Calculations on Pt3S2Se4 in C2/m (-0.8% uniaxial strain along [010]) with DFT-LDA yield a density of states within about 0.2 eV of the Fermi energy of 0.162 states/eV per atom.

With GGA-PBE, we obtain for Au2ZnSnO4 in P-3m1 a density of states within about 0.2 eV of the Fermi energy of 0.681 states/eV per atom.

Calculations on trigonal In₄N₃P in P3m1, No. 156 with rSCAN yield a density of states within about 0.2 eV of the Fermi energy of 0.079 states/eV per atom.

Calculations on tetragonal indium silver selenide (InAgSe) in P4/mmm, No. 123 (at p = 15 GPa) with LDA (VWN) yield a density of states within about 0.2 eV of the Fermi energy of 0.346 states/eV per atom and an avg. Fermi velocity vF of 8.248 10⁵ m/s.

With GGA-PBE, we obtain for TlSe in P63/mmc (-0.5% biaxial strain in the (0001) plane) a density of states within about 0.2 eV of the Fermi energy of 0.537 states/eV per atom, an avg. Fermi velocity vF of 5.417 10⁵ m/s, an E_strained − E_unstrained of 0.266 meV per atom and a mean biaxial stress (tension positive) of -0.287 GPa.

Calculations on SrCaPbFeO6 in F-43m with MS2 (remark: doubtful) yield a density of states within about 0.2 eV of the Fermi energy of 0.101 states/eV per atom and a spin polarisation of the electronic states near the Fermi level of -15.65 %.

With optB86b-vdW, we obtain for hexagonal SiGe in P6₃/mmc, No. 194 (remark: doubtful) a density of states within about 0.2 eV of the Fermi energy of 0.339 states/eV per atom.

With r2SCAN meta-GGA, we obtain for cubic YAu₂Tl intermetallic in Fm3̄m, No. 225 (at p = 1 GPa) a density of states within about 0.2 eV of the Fermi energy of 0.417 states/eV per atom and an avg. Fermi velocity vF of 8.982 10⁵ m/s.